DFT results

r²SCAN predicts that the (101) surface plane of Ca$_{2}$Al$_{3}$Si$_{4}$ (space group Cmc2$_{1}$) (top layer a half-occupied layer of Ca, then Ca and Al$_{2}$Si$_{2}$) has an electron work function of 3.1 eV.
r²SCAN+rVV10 gives In$_{3}$SeF$_{7}$ (space group P3m1) an energy of exfoliation of 5.8 meV/Å^2, an exfoliation energy of 21 meV atom⁻¹, an exfoliation energy for a more favorable stacking order of 10.3 meV/Å^2, a vacuum level difference between the two sides of the monolayer of 0.19 eV and a geometric thickness of one layer (without vdW radii) of 2.88 Å.
r²SCAN with HSE06 band edges predicts that cadmium-site yttrium in CdCN$_{2}$ (space group R$\bar{3}$m) has a no. of unpaired e⁻ (charge +1) of 0.00, a no. of unpaired e⁻ (charge 0) of 1 and a no. of unpaired e⁻ (charge -1) of 0.00.
HSE predicts that aluminum-site hafnium complexed with an aluminum vacancy in rhombohedral LaAlO$_{3}$ (space group R$\bar{3}$c) has an E$_{b}$ (isolated defects minus complex) for neutral pair from neutral constituents of 4.24 eV.
r²SCAN+rVV10 predicts that the (10$\bar{1}$0) surface plane of La$_{5}$Sb$_{3}$ (space group P6$_{3}$/mcm) (top layer Sb, then La) has a mean of the two principal surface stresses (tension positive) of 1.2 N/m.
r²SCAN+rVV10 with HSE06 band edges predicts that a sodium vacancy in Na$_{3}$Tm$_{2}$InSe$_{6}$ (space group C2/m) (Wyckoff site 4g, x = 0, y = 0.33, z = 0, growth conditions minimizing the defect's E$_{form}$) (remark: further charges may be stable) has an E$_{form}$ at the VBM (q = +1) of 1.37 eV, an E$_{form}$ at the VBM (q = 0) of 1.15 eV and an E$_{form}$ at the VBM (q = -1) of 1.42 eV.
HSE gives tin-site tantalum complexed with hydrogen in an interstitial position in tetragonal rutile SnO$_{2}$ an E$_{b}$ (isolated defects minus complex) for $\mathrm{Ta_{Sn}}^{+}$ + $\mathrm{H_{i}}^{+}$ → ($\mathrm{Ta_{Sn}}$–$\mathrm{H_{i}}$)$^{2+}$ of -0.32 eV.
r²SCAN gives the (110) surface plane of BaZrO$_{3}$ (space group I4/mcm) (top layer ZrO$_{2}$, then BaO, from the bulk band edges) an E$_{vac}$ − E$_{CBM}$ of 2.0 eV.